Computed values

1. the reaction SiH2Cl2* → SiHCl2* + H* on Ni/Si-terminated NiSi(111) precovered with 6.9 Cl per nm², 1.16 nm² cell: rev-vdW-DF2 (remark: this method missed its lab check on clean surfaces' barriers; the layer rearranges into a higher form than its reference, and a lower one may exist) reverse barrier referenced to the products adsorbed separately 0.52 eV
2. (100) silicon with a 2×1 dimer reconstruction and every dimer atom singly H-terminated, etch step (*Si)2(*SiH)Si• + CH2F2(g) → (*Si)2(*SiH)SiF + CH2F(g) (the dangling bond taking F from CH2F2), 1.18 nm² cell: HSE06-D3(BJ)//r2SCAN+rVV10 with a ωB97M-V cluster correction (remark: r2SCAN+rVV10 missed its lab check on barriers; semilocal DFT tends to lower or remove radicals' barriers) Ea (from the adsorbed state) 1.30 eV, saddle-point energy relative to the separated-reactant asymptote 1.12 eV, reverse activation barrier with respect to the adsorbed final state 1.93 eV, maximum energy increase from any state to any later state along the reaction path, counting desorption 1.30 eV
3. (Li, Sc) co-doped layered hexagonal ZnO with 4.17% Li and 4.17% Sc on the cation sites, layers held flat, stress-free, one quasi-random Zn44Li2Sc2O48 cell: LDA (remark: not checked against measurements) a-axis lattice constant 3.376 angstrom, c 4.415 angstrom
4. reaction Ir(C2H4)2(acac)(g) + 9/4 CH3OH(g) → Ir(s) + 2 CH2CO(g) + 9/4 CO(g) + 5 CH4(g), acac: acetylacetonate: optB88-vdW//rev-vdW-DF2 (remark: this method missed its lab check, putting depositions too far uphill) reaction energy (electronic) 0.65 eV, ΔG_rxn (200 °C, each gas at 1 bar) -4.19 eV, ΔG_rxn (300 °C, each gas at 1 bar) -5.07 eV, ΔG_rxn (400 °C, each gas at 1 bar) -5.93 eV
5. O vacancy with 2 of its neighboring O swapped for 2 N, near the a-HfO₂/a-Al₂O₃ interface, 0.1 Å into the amorphous Al2O3 from interface 1: HSE06 (remark: one site in one model) net spin moment, q = 0 0.00 μ_B
6. amorphous In-Zn oxide (In:Zn = 1:5), Zn atom (bonded to 4 O; 3.33 Å from the defect) at interstitial H (charge -1; as H on metal; nearest metals Zn at 1.7 Å, Zn at 1.7 Å, Zn at 2.1 Å, Zn at 2.6 Å and In at 3.1 Å): r2SCAN (remark: such values missed their lab check; a learned potential made the glass; usually not the lowest form at this charge) ⁶⁷Zn NMR quadrupolar coupling parameter C_Q -7.7 MHz, electric field gradient asymmetry parameter 0.85
7. HZO (HfZrO₄) [Pc], Sc-on-Hf substitution adjacent to a N-on-O substitution, an ordered alloy, in its lowest form at each charge: r2SCAN (remark: not checked against measurements) trace of the relaxation volume tensor for q = +1, EF at the VBM 4.7 Å^3, trace of the relaxation volume tensor for q = +1, EF at the CBM 6.8 Å^3
8. 4H-silicon carbide, P-on-C substitution adjacent to an As-on-Si substitution, on the hexagonal site of C and the quasi-cubic site of Si, net spin 0 μB at charge +2 and 1 μB at charge +1, in a metastable form at charge +2: DD-r2SCAN (remark: the same atoms are lower as another defect; one charge is never the lowest (negative U); the pair isn't bound at some charges; such values missed their lab check) vertical absorption energy for exciting an electron from the defect at charge +1 to the conduction band 1.66 eV, vertical transition energy for radiative hole capture, initial charge state +1 1.85 eV
9. added sulfur atom in amorphous W₂N, in one cell, at the highest saddle of the easiest endless path, with nearby atoms W 2.28, W 2.28, W 2.32, W 2.36, N 2.40, N 2.58, W 2.86 Å away, without zero-point energy: RPBE on rescaled r2SCAN geometries (remark: not checked against measurements; an unconverged hop may be higher; for H in metallic glasses such barriers are mostly above the measured ones; a learned potential made the glass) activation energy for permeation per atom relative to triplet S₂ gas 1.99 eV
10. amorphous indium-gallium oxide (1:5 In:Ga), O atom (bonded to 1 In and 2 Ga; 2.55 Å from the defect) at interstitial H (charge -1; as H on metal; nearest metals Ga at 1.6 Å, In at 2.1 Å, Ga at 3.0 Å, Ga at 3.0 Å and Ga at 3.3 Å): r2SCAN (remark: such values missed their lab check; a learned potential made the glass; usually not the lowest form at this charge) ¹⁷O quadrupole coupling constant (C_Q) 5.18 MHz, electric field gradient asymmetry parameter 0.35
11. (101) surface of α-cristobalite SiO₂ with 4.9 Q³ silanols per nm², reaction O-W(NtBu)2(NMe2)* + H2O + H2O → O-W(NtBu)2(OH)* + HNMe2 + H2O (co-reactant's ligand exchange; following O-H* + W(NtBu)2(NMe2)2 → O-W(NtBu)2(NMe2)* + HNMe2; the grafted W is bonded to one O of the surface), 1.63 nm² cell: r2SCAN+rVV10 (remark: charges from the smooth valence density) Bader charge on the reacting W atom in the transition state 2.59 e, Bader charge on the reacting N atom in the transition state -1.23 e
12. amorphous indium gallium zinc oxide with an atomic ratio of In:Ga:Zn = 3:2:1, In atom (bonded to 6 O at 2.09 to 2.43 Å), defect-free, quenched sample 3: HSE06 on r2SCAN geometries (remark: such values missed their lab check, which had only other elements; a learned potential made the glass; the sign means little, as η is near 1) C_Q(¹¹⁵In) 268 MHz
13. amorphous indium-zinc oxide (5:1 In:Zn), H atom (neighbours Zn at 1.74 Å (which has 3 O), In at 2.17 Å (4 O), In at 2.36 Å (5 O); nearest O at 2.69 and 2.69 Å) at interstitial H (charge -1; as H on metal; nearest metals Zn at 1.7 Å, In at 2.2 Å, In at 2.4 Å, Zn at 3.1 Å and In at 3.1 Å): HSE06 on r2SCAN geometries (remark: such values missed their lab check, which had only other elements; a learned potential made the glass; usually not the lowest form at this charge; includes a lasting rearrangement of the glass) electric quadrupole coupling constant C_Q of the ²H nucleus 0.030 MHz, electric field gradient asymmetry parameter 0.50
14. amorphous Ga-Zn oxide (Ga:Zn = 2:1), Ga atom (bonded to 4 O; 2.88 Å from the defect) at interstitial H (charge -1; as H on metal; nearest metals Ga at 1.5 Å, Zn at 2.4 Å, Ga at 2.5 Å, Ga at 2.9 Å and Ga at 3.3 Å): r2SCAN (remark: such values missed their lab check; a learned potential made the glass; usually not the lowest form at this charge) quadrupole interaction constant C_Q of the ⁷¹Ga nucleus 15.9 MHz, electric field gradient asymmetry parameter 0.70
15. amorphous indium gallium zinc oxide with an atomic ratio of In:Ga:Zn = 1:1:2, O atom (neighbours Zn at 1.90 Å (which has 4 O), Zn at 1.94 Å (4 O), Zn at 2.06 Å (4 O), In at 2.28 Å (4 O); 3.19 Å from the defect) at an O vacancy with one H 4.7 Å away (charge 0; as H on metal; the missing O was bonded to 1 In and 2 Zn; the metals nearest to the vacant site are In at 1.6 Å, Zn at 2.2 Å, Zn at 2.4 Å, Zn at 3.1 Å and Ga at 3.4 Å): LAK on r2SCAN geometries (remark: not checked against measurements; a learned potential made the glass; it may ionize in a larger cell; this form is never the stable one in HSE06) ¹⁷O a_iso -63.9 MHz, smallest-magnitude principal value of the ¹⁷O hyperfine tensor -49.7 MHz, ¹⁷O HFC tensor principal value of intermediate magnitude -49.8 MHz, largest-magnitude principal component of the oxygen-17 hyperfine interaction -92.0 MHz
16. amorphous indium gallium zinc oxide with an atomic ratio of In:Ga:Zn = 3:1:2, O atom (neighbours Ga at 1.85 Å (which has 4 O), Zn at 1.96 Å (3 O), In at 2.06 Å (5 O), Zn at 2.43 Å (6 O); 2.9 Å from the defect) at an O vacancy holding two H (charge 0; as two H on metals; the missing O was bonded to 1 In and 2 Zn; nearest metals Zn at 2.0 Å, In at 2.0 Å, Zn at 2.3 Å, In at 3.2 Å and Ga at 3.5 Å): r2SCAN (remark: not checked against measurements; a learned potential made the glass; with the core hole its sign may differ) initial-state O 1s binding energy relative to the average for oxygen in the defect-free film 0.36 eV, initial-state contribution to the O 1s binding energy shift, referenced to the same atom with no defect present 0.22 eV
17. cubic gallium(III) arsenide, Na in an interstitial position, charge +1: HSE06 (partly with r2SCAN force constants) + T-matrix (remark: not checked against measurements; the defect's scattering is probably a little low; a charged defect's resonance can depend on the cell's size) minimum resonant phonon-scattering frequency, sharp or broad, from the phase shifts δ(ω) 3.7 THz
18. hydroxylated monoclinic HfO₂ (001) slab, 7.6 bridging OH per nm², 1.9 OH per nm² replaced by Br, reaction OH(surface) + 1/2 Br2(g) → Br(surface) + 1/2 O2(g) + 1/2 H2(g), 1.05 nm² cell: HSE06//r2SCAN+rVV10 (remark: not checked against measurements) avg. reaction energy, zero to current coverage 1.96 eV
19. missing O atom with S added, near the boundary of amorphous HfO₂ on amorphous In₃GaZn₂O₈, 0.1 Å into the amorphous HfO2 from interface 1: HSE06 (remark: one site in one model; the defect moves or rebonds away from this site) net spin moment, q = +5 1 μ_B, d_min of the S atom (bond to O, q = +5) 1.477 angstrom, q_IAO(S), charge state +5 1.29 e, largest atomic Hirshfeld spin population, on S, charge state +5 0.41 μ_B
20. amorphous gallium-zinc oxide (1:1 Ga:Zn), O atom (bonded to 1 Ga and 2 Zn; 2.61 Å from the defect) at an O vacancy with one H 2.8 Å away (charge -1; as H on metal; the missing O was bonded to 2 Ga and 1 Zn; the metals nearest to the vacant site are Ga at 1.5 Å, Zn at 1.9 Å, Ga at 2.1 Å, Zn at 3.3 Å and Ga at 3.4 Å): HSE06 on r2SCAN geometries (remark: such values missed their lab check; a learned potential made the glass; metals trap two of the electrons) ¹⁷O quadrupole coupling constant (C_Q) 4.82 MHz
21. ruthenium metal (Ru) [P6₃/mmc], Cu_Ru-O_i pair, 96-site supercell, 1.86 Å apart, sharing no host neighbours, O beside 3 Ru: r2SCAN minimum O-Ru distance 1.90 angstrom
22. reaction of [MoO₂(C₂O₄)(H₂O)₂] with C₂H₂O₄ in water to give [MoO₂(C₂HO₄)₂(H₂O)] and H₂O, ligand, in any protonation state: oxalate: ωB97M-V/SMD//B3LYP-D4 with no outer waters (remark: not checked against measurements, and ωB97M-V/SMD's mean absolute error on binding constants is 9.3 log units) log_10 K (25 °C) -1.7, ΔG° of reaction at 25 °C 9.5 kJ/mol
23. amorphous indium-gallium oxide (3:1 In:Ga), O atom (bonded to 3 In and 1 Ga; 3.99 Å from the defect) at an O vacancy (charge +2; the missing O was bonded to 3 In and 1 Ga; nearest metals In at 2.0 Å, In at 2.0 Å, Ga at 2.2 Å, In at 2.6 Å and Ga at 3.7 Å): r2SCAN (remark: not checked against measurements; a learned potential made the glass; without the cell's charged background, about 0.2 eV higher per unit of positive charge; with the core hole its sign may differ) initial-state O 1s binding energy relative to the average for oxygen in the defect-free film -0.08 eV, initial-state contribution to the O 1s binding energy shift, referenced to the same atom with no defect present 0.17 eV
24. decomposition of RhCl₂* to RhCl* + Cl* over Al/Rh-terminated RhAl(110) in the presence of coadsorbed CH (7.9 nm⁻²), 1.01 nm² cell: optB88-vdW//rev-vdW-DF2 (remark: the same calculation in rev-vdW-DF2 missed its lab check on clean surfaces' barriers; the barrier may be too high, as the path starts above the reactants' lowest state; the saddle has no imaginary mode on a rigid slab; the surface itself rearranges; the layer rearranges into a higher form than its reference, and a lower one may exist; the search may have missed a lower arrangement of the layer; the barrier may be too low, as DFT didn't follow the whole path) ΔΔE_TS (covered − clean, each vs. gas phase) -0.22 eV